Ge(100)-(2×1), with one OH and one H on each dimer, and every OH on the same side of the row, band of the rock of CH3 bonded to C (mixed with the rock of CH2 bonded to C and N; the 3rd highest in wavenumber of 3 such; one mode per cell) at the reacting site after the step O-H* + Hf(NEtMe)4 → O-Hf(NEtMe)3* + HNEtMe, 1.3 nm² cell; rev-vdW-DF2 (remark: the product may have lower forms); band position (harmonic approximation): 792 cm-1